Calculated properties

crystal; case; method; remark; result
(2×2) phase of fcc-site O on Ir(111) at 1/4 ML coverage; "F atom (bonded to Mo; one of 4 alike) of intact adsorbed MoF6, adsorbed at an areal density of 0.98/nm²"; r²SCAN ΔSCF on r²SCAN+rVV10 geometries; "its lab check passed, but had no case like this; partly dissociated, with a bond stretched by over 18%; a bond of the surface opens"; F 1s binding energy (referenced to the Fermi level, calibrated to one measured line) 682.93 eV
hydroxylated anatase TiO2(001) surface (4.7 terminal OH/nm²); "F atom (in C2F3O2; bonded to C; one of 3 alike) of the adsorbed product of the step OH* + CF3COOH → O2CCF3* + H2O, adsorbed at an areal density of 0.78/nm²"; r²SCAN ΔSCF on r²SCAN+rVV10 geometries; "its lab check passed, but had no case like this; the real surface's full reconstruction is left out; the product may have lower forms"; binding energy E_b of the fluorine 1s level with respect to the vacuum level of the surface without adsorbates (calibrated to one measured line) 693.37 eV
bare RuAl(110); F atom (bonded to Al and Ru of the surface) of reacted HF (split into F (on Al and Ru) and H (on Ru)), coverage 1.00 per nm²; RPBE ΔSCF on r²SCAN+rVV10 geometries; "its lab check passed, but had no case like this; other products may be lower"; F 1s binding energy (referenced to the Fermi level, calibrated to one measured line) 684.19 eV
pristine surface of amorphous InGaZnO4; F atom (bonded to Mo, and to Zn of the surface) of intact adsorbed MoF6, adsorbed at an areal density of 0.86/nm²; r²SCAN ΔSCF on r²SCAN+rVV10 geometries; "its lab check passed, but had no case like this; one small patch, and a learned potential made the glass; partly dissociated, with a bond stretched by over 18%; a bond of the surface opens"; binding energy E_b of the fluorine 1s level with respect to the vacuum level of the surface without adsorbates (calibrated to one measured line) 690.89 eV
HfO2(-111) (monoclinic, clean surface); "F atom (in F5Mo; bonded to Mo, and to Hf of the surface; one of 2 alike) of the adsorbed product of the step MoF6 → MoF5* + F*, adsorbed at an areal density of 0.76/nm²"; PBEsol ΔSCF on r²SCAN+rVV10 geometries; "its lab check passed, but had no case like this; the product may have lower forms"; binding energy E_b of the fluorine 1s level with respect to the vacuum level of the surface without adsorbates (calibrated to one measured line) 690.20 eV
TiN(111) with a complete O monolayer at the would-be N positions and 1/3 ML of H bound to O; "F atom (in F2N; bonded to N, and to Ti of the surface) of reacted NF3 (split into F2N (on Ti) and F (on Ti)), adsorbed at an areal density of 1.08/nm²"; r²SCAN ΔSCF on r²SCAN+rVV10 geometries; "its lab check passed, but had no case like this; an idealized termination; other products may be lower"; F 1s binding energy (referenced to the Fermi level, calibrated to one measured line) 685.70 eV
gaseous tetrakis(trifluorophosphine)platinum (Pt(PF3)4); "F atom (bonded to P; one of 12 alike), free gas-phase molecule"; HSE06 ΔSCF on r²SCAN+rVV10 geometries; its lab check passed, but lacked some of these elements; "F 1s binding energy (referenced to the vacuum level, calibrated to one measured line) 693.88 eV; F 1s BE shift (reference: F attached to H in HF vapor) -0.43 eV"
bare Rh(111); "F atom (bonded to C; one of 3 alike) of intact adsorbed CF3, coverage 1.01 per nm²"; r²SCAN ΔSCF on r²SCAN+rVV10 geometries; its lab check passed, but had no case like this; F 1s binding energy (referenced to the Fermi level, calibrated to one measured line) 685.73 eV
OH-terminated α-cristobalite SiO2(101) bearing 4.9 single Si–OH groups per square nanometer; F atom (bonded to Si of the surface) of reacted PF5 (split into F4HOP (with OH from the slab, with no bond to the surface) and F (on Si)), adsorbed at an areal density of 0.61/nm²; PBEsol ΔSCF on r²SCAN+rVV10 geometries; "its lab check passed, but had no case like this; other products may be lower"; binding energy E_b of the fluorine 1s level with respect to the vacuum level of the surface without adsorbates (calibrated to one measured line) 692.34 eV
adsorbate-free Ru(0001); "F atom (bonded to C; F-C 1.38 Å; one of 2 alike) of intact adsorbed hexafluorobutadiene, adsorbed at an areal density of 0.99/nm²"; PBEsol ΔSCF on r²SCAN+rVV10 geometries; its lab check passed, but had no case like this; F 1s binding energy (referenced to the Fermi level, calibrated to one measured line) 685.07 eV
gaseous nitrosyl fluoride (FNO); F atom (bonded to N), isolated molecule; HSE06 ΔSCF on r²SCAN+rVV10 geometries; -; "F 1s binding energy (referenced to the vacuum level, calibrated to one measured line) 691.70 eV; F 1s BE shift (reference: F attached to H in HF vapor) -2.61 eV"
a-SiO2/a-InGaZnO4 stack (model 2); "added F atom (bonded to 1 Ga at 1.95 Å and 1 In at 2.14 Å with an angle of 144°; 3.5 Å into the amorphous InGaZnO4 from the interface) at an O vacancy with added 2 F (charge 0; 2.0 Å into the amorphous InGaZnO4 from the interface) in a stack"; HSE06 ΔSCF; "atoms' shifts narrowly missed their lab check; one small model of the interface"; F 1s BE vs. amorphous InGaZnO4 VBM (calibrated to one measured line) 681.71 eV
gaseous hexafluoroacetylacetone (enol) (Hhfac); "F atom (bonded to C; F-C 1.34 Å; one of 3 alike), isolated molecule"; RPBE ΔSCF on r²SCAN+rVV10 geometries; -; "F 1s binding energy (referenced to the vacuum level, calibrated to one measured line) 694.30 eV; F 1s BE shift (reference: F attached to H in HF vapor) -0.01 eV"
clean NiSi(010) (Pnma setting, b the shortest axis); F atom (bonded to Si of the surface) of adsorbed atomic F, adsorbed at an areal density of 0.89/nm²; RPBE ΔSCF on r²SCAN+rVV10 geometries; "its lab check passed, but had no case like this; the thin slab distorts; the surface is metastable, as it has a lower form"; F 1s binding energy (referenced to the Fermi level, calibrated to one measured line) 685.03 eV
Si(100)-(2×1), with one Cl on each dimer atom; "F atom (bonded to Hf; F-Hf 1.96 Å) of intact adsorbed HfF4, coverage 0.85 per nm²"; r²SCAN ΔSCF on r²SCAN+rVV10 geometries; "its lab check passed, but had no case like this; at best metastable, as a reacted form is lower"; binding energy E_b of the fluorine 1s level with respect to the vacuum level of the surface without adsorbates (calibrated to one measured line) 690.09 eV
hydroxylated α-Al2O3(0001) surface with 15.3 bridging OH groups per nm²; "F atom (in F4P; bonded to P; F-P 1.59 Å; one of 2 alike) of reacted PF5 (split into F4HOP (with OH from the slab, with no bond to the surface) and F (on Al)), adsorbed at an areal density of 0.73/nm²"; HSE06 ΔSCF on r²SCAN+rVV10 geometries; "its lab check passed, but had no case like this; other products may be lower"; binding energy E_b of the fluorine 1s level with respect to the vacuum level of the surface without adsorbates (calibrated to one measured line) 691.47 eV
clean (001)-oriented C54 TiSi2 surface; F atom (bonded to Mo, and to Si of the surface) of intact adsorbed MoF6, adsorbed at an areal density of 0.64/nm²; RPBE ΔSCF on r²SCAN+rVV10 geometries; "its lab check passed, but had no case like this; the thin slab distorts; the surface is metastable, as it has a lower form; partly dissociated, with a bond stretched by over 18%; at best metastable, as a reacted form is lower; a bond of the surface opens"; F 1s binding energy (referenced to the Fermi level, calibrated to one measured line) 685.04 eV
bare Al(111); F atom (bonded to 2 Al of the surface) of the adsorbed product of the step MoF6 → MoF5* + F*, coverage 0.91 per nm²; r²SCAN ΔSCF on r²SCAN+rVV10 geometries; "its lab check passed, but had no case like this; the product may have lower forms"; F 1s binding energy (referenced to the Fermi level, calibrated to one measured line) 686.11 eV
pristine MgO(100); F atom (bonded to 4 Mg of the surface) of reacted F2 (split into 2 × F (on Mg)), adsorbed at an areal density of 0.71/nm²; r²SCAN ΔSCF on r²SCAN+rVV10 geometries; "its lab check passed, but had no case like this; other products may be lower"; binding energy E_b of the fluorine 1s level with respect to the vacuum level of the surface without adsorbates (calibrated to one measured line) 689.83 eV
CoSi2(111) without adsorbates, its outer trilayer consisting of one Co plane between two Si planes; F atom (bonded to Si of the surface) of reacted CF2 (split into CF (on Co and Si) and F (on Si)), adsorbed at an areal density of 0.91/nm²; RPBE ΔSCF on r²SCAN+rVV10 geometries; "its lab check passed, but had no case like this; other products may be lower"; F 1s binding energy (referenced to the Fermi level, calibrated to one measured line) 685.09 eV
bare Mo(110); F atom (bonded to Hf) of intact adsorbed HfF4, coverage 0.89 per nm²; r²SCAN ΔSCF on r²SCAN+rVV10 geometries; its lab check passed, but had no case like this; F 1s binding energy (referenced to the Fermi level, calibrated to one measured line) 684.64 eV
adsorbate-free W(110); "F atom (bonded to 2 W of the surface; one of 2 alike) of reacted F2 (split into 2 × F (on W)), adsorbed at an areal density of 0.88/nm²"; r²SCAN ΔSCF on r²SCAN+rVV10 geometries; "its lab check passed, but had no case like this; other products may be lower"; F 1s binding energy (referenced to the Fermi level, calibrated to one measured line) 684.38 eV
adsorbate-free Co(0001); "F atom (in F5Mo; bonded to Mo, and to Co of the surface; F-Mo 1.94 Å, F-surface Co 2.10 Å; one of 2 alike) of reacted MoF6 (split into F5Mo (on Co) and F (on Co)), adsorbed at an areal density of 1.19/nm²"; RPBE ΔSCF on r²SCAN+rVV10 geometries; "its lab check passed, but had no case like this; other products may be lower"; F 1s binding energy (referenced to the Fermi level, calibrated to one measured line) 684.10 eV
hydroxylated wurtzite ZnO(0001) (5.6 bridging OH/nm²); "F atom (in C2F3O2; bonded to C; one of 3 alike) of the adsorbed product of the step OH* + CF3COOH → O2CCF3* + H2O, adsorbed at an areal density of 0.92/nm²"; r²SCAN ΔSCF on r²SCAN+rVV10 geometries; "its lab check passed, but had no case like this; the slab has an unscreened polarization field; the slab's own field lowers the top's lines by roughly 0.2 eV against the substrate's; the product may have lower forms"; binding energy E_b of the fluorine 1s level with respect to the vacuum level of the surface without adsorbates (calibrated to one measured line) 692.05 eV
β-Si3N4 (0001) surface without adsorbates; "F atom (in F4W; bonded to W; one of 3 alike) of reacted WF6 (split into F4W (on N and Si) and 2 × F (on Si)), adsorbed at an areal density of 0.67/nm²"; HSE06 ΔSCF on r²SCAN+rVV10 geometries; "its lab check passed, but had no case like this; the surface is metastable, as it has a lower form; other products may be lower; less sure, as electrons probably drifted into a level that the hole pulls down"; binding energy E_b of the fluorine 1s level with respect to the vacuum level of the surface without adsorbates (calibrated to one measured line) 692.23 eV
monoclinic HfO2(010) between TiN(001) electrodes with 3.7 more O per nm²; "added F atom (bonded to 5 Ti at 2.25 to 2.35 Å; in the electrode's outer plane) at F on N's site (in the electrode's outer plane) in a stack"; LAK ΔSCF on r²SCAN geometries; "atoms' shifts narrowly missed their lab check; one small model of the interface; the oxide's binding energies are probably too high"; F 1s binding energy relative to the Fermi level, calibrated to one measured line 686.18 eV
gaseous fluorodimethylaluminium (AlMe2F); F atom (bonded to Al), free gas-phase molecule; r²SCAN ΔSCF on r²SCAN+rVV10 geometries; its lab check passed, but lacked some of these elements; "F 1s binding energy (referenced to the vacuum level, calibrated to one measured line) 691.35 eV; F 1s BE shift (reference: F attached to H in HF vapor) -2.96 eV; initial-state contribution to the F 1s core-level shift relative to F bonded to H in gas-phase HF -1.40 eV; final-state term of ΔBE(F 1s) vs. gas-phase HF (reference F bonded to H) -1.56 eV"
monoclinic ZrO2(-111) hydroxylated to 4.5 bridged OH groups/nm²; "F atom (bonded to Zr of the surface; accepting an H bond from O; one of 2 alike) of reacted F2 (split into 2 × F (on Zr)), adsorbed at an areal density of 0.75/nm²"; r²SCAN ΔSCF on r²SCAN+rVV10 geometries; "its lab check passed, but had no case like this; other products may be lower"; binding energy E_b of the fluorine 1s level with respect to the vacuum level of the surface without adsorbates (calibrated to one measured line) 688.48 eV
adsorbate-free Cu(111); "F atom (in F3S, which has no bond to the surface; bonded to S; one of 3 alike) of reacted SF6 (split into F3S (with no bond to the surface) and 3 × F (on Cu)), adsorbed at an areal density of 1.14/nm²"; PBEsol ΔSCF on r²SCAN+rVV10 geometries; "its lab check passed, but had no case like this; other products may be lower; a charge-transfer final state, so the main line may lie higher"; F 1s binding energy (referenced to the Fermi level, calibrated to one measured line) 687.32 eV